[PBE+D3(BJ)] AuSbPF (P3m1): DOS near EF (about ±0.2 eV) = 0.529 states/eV per atom, Fermi velocity averaged over the Fermi surface = 5.031 10⁵ m/s
[PBE] TiLuSO6 (P312): DOS near EF (about ±0.2 eV) = 0.482 states/eV per atom
[r2SCAN] L21 AlFe2Cr: DOS near EF (about ±0.2 eV) = 0.661 states/eV per atom, Fermi velocity averaged over the Fermi surface = 1.545 10⁵ m/s, spin polarization near the Fermi level = 99.73 %, largest atomic spin magnetic moment = 1.535 Bohr magnetons
[r2SCAN] Mo2W (Fmmm): DOS near EF (about ±0.2 eV) = 0.490 states/eV per atom, Fermi velocity averaged over the Fermi surface = 8.011 10⁵ m/s